Simulation summary

TaN [P-6m2], Mo diffusion by exchange with a vacancy, on Ta's site, paired with a vacancy of Ta / PBEsol on r²SCAN geometries (remark: not checked against measurements) / solute-vacancy binding energy (positive if they attract) 0.18 eV